First-principles data

[GGA-PBEsol] monoclinic La3Ir7Rh2 [C2/m], Co_Rh defect, 1 in 6: N(E) within ~0.4 eV of E_F = 0.905 states/eV per atom, spin polarization P close to the Fermi level = -3.90 %, total spin moment m_s of the cell = 0.864 μ_B, highest spin magnetic moment among all atomic sites = 0.761 μ_B
[WC] Ca5InSi2 [Fmmm]: N(E) within ~0.4 eV of E_F = 0.600 states/eV per atom
[GGA-PBEsol] In3GaNAs3 [P1], Si substituting for Ga, 1 in 4: N(E) within ~0.4 eV of E_F = 0.123 states/eV per atom
[r²SCAN] tetragonal CaPtIn5 [P4/mmm]: N(E) within ~0.4 eV of E_F = 0.320 states/eV per atom